crystal, system, functional, isotropic ¹⁴N hfcc [MHz], axial part b of the ¹⁴N hyperfine interaction (A∥ = a_iso + 2b) [MHz], quadrupolar coupling constant CQ for nitrogen-14 [MHz], net unpaired spin inside the atomic Voronoi polyhedron [electrons]
AlN, "N-B pair (N_i–B_Al), charge +2, spin 1/2, about Cs symmetry, nucleus: N with 2 N at 1.40 to 1.41 Å and 1 B at 1.45 Å, part of the defect and with the most spin", DD-PBE0 on HSE06 geometries, 38.4, 34.8, 4.07, 0.556